Calculated properties

BEEF-vdW gives Cu3S (Cmcm) (remark: doubtful: it relaxed to a cell whose proportions differ from the given one's by over 8%) an average volume per atom of 14.3 Å³ per atom.
optB86b-vdW gives Au2Ni4In2BC (I4/mmm, no. 139) (remark: doubtful: it includes the strain energy of another functional's geometry) a formation energy from the elements of 0.15 eV/atom.
r2SCAN+D3(BJ)-ATM predicts that Fr2K2OCl2 (I4/mmm, no. 139) has a frequency of the lowest Γ-point optical mode (negative values denote imaginary frequencies) of 28.37 1/cm, an average ε∞ of 2.814 and a directionally averaged long-wavelength refractive index of 1.678.
BEEF-vdW predicts that MgHfCu2Ga2 (P-3m1, no. 164) has a formation energy from the elements of -0.29 eV/atom.
r²SCAN predicts that Ti2Pt2GeSi (R3m, no. 160) (-0.75% uniaxial deformation along [0001]) has an average transverse strain of 0.205 %.
HSE06 predicts that AlB2N3 (P3m1, no. 156) (at a pressure of 3 GPa) has a computed direct band gap of 5.798 eV.
LDA gives Re3Ga (Fm-3m) a computed E_gap of 0.00 eV.
r2SCAN+rVV10 predicts that Sb2S2Te (R3m, no. 160) has a formation energy from the elements of -0.26 eV/atom.
PBEsol predicts that ZrTiAl6 (P4/mmm, no. 123) has a frequency of the lowest Γ-point optical mode (negative values denote imaginary frequencies) of 157.9 1/cm, a basal-plane ρe-ph at room temperature of 10.85 μΩ-cm, a ρph(300 K) along c of 11.26 μΩ-cm, a λ of 0.359 and an electronic mean free path at room temperature of 9.409 nm.
HSE06 gives MnNi2 (Fd-3m, no. 227) (remark: not the ground state) an electronic DOS in a window of about ±0.2 eV centered on the Fermi energy of 0.521 states/eV per atom, a spin polarization near EF of -57.14 %, a C11 of 126.7 GPa, a C12 of -20.88 GPa, a C44 of -11.94 GPa and a maximum site-projected spin moment of 4.327 μ_B.
r²SCAN predicts that La3Ni2 (Fmmm, no. 69) has an average volume per atom of 26.0 Å³ per atom.
r2SCAN+D3(BJ) gives In4AlSb5 (Imm2, no. 44) a directionally averaged hole effective mass (harmonic mean) of 0.081 m0.
PBEsol predicts that Sr3Ca5N4F4 (Cm, no. 8) has an incompressibility of 62 GPa.
r2SCAN+SOC gives Sc2ZrAg3 (P4/mmm, no. 123) an average volume per atom of 19.9 Å³ per atom.
SevenNet-0 (machine-learned potential) predicts that In4NPAs2 (R3m, no. 160) (+2% axial strain along [1-100] at fixed cross-section) (remark: without LO-TO splitting) has a highest optical phonon frequency at Γ of 461 1/cm.
r²SCAN gives AgMgRhH6 (F-43m, no. 216) an electron band mass of 0.58 m0.
r²SCAN predicts that Li2InRhO4 (P2/m, no. 10) has an average volume per atom of 10.1 Å³ per atom.
r²SCAN predicts that WRuN2 (P3m1, no. 156) (remark: doubtful: it relaxed to a cell whose proportions differ from the given one's by over 8%) has an electronic DOS in a window of about ±0.2 eV centered on the Fermi energy of 0.353 states/eV per atom, a Fermi velocity averaged over the Fermi surface of 3.643 10⁵ m/s, an isotropically averaged Drude plasma energy of 3.571 eV, a ħω_p,ab of 3.990 eV, a Drude plasma energy ħω_p along the c axis of 2.532 eV and a direction-averaged ρλ of 17.00 10⁻¹⁶ Ω m².
PET-OMAD-S (machine-learned potential) gives Sr3Au2Mg2P4 (P-3m1, no. 164) a formation energy from the elements of -0.96 eV/atom.
LDA gives YPSe4 (P-1, no. 2) an average volume per atom of 25.1 Å³ per atom.
PBEsol predicts that Cd8S6SeTe (R3m, no. 160) has an incompressibility of 56 GPa.
PET-OMat-S (machine-learned potential) predicts that HfZrO4 (C2/m, no. 12) has an average volume per atom of 14.4 Å³ per atom.
PBEsol predicts that Fe5SiAs (P4/mmm, no. 123) has an average volume per atom of 11.9 Å³ per atom.
r²SCAN predicts that Ag2Cu3Ge (R-3m, no. 166) has an out-of-plane (c-axis) ρλ product of 7.934 10⁻¹⁶ Ω m².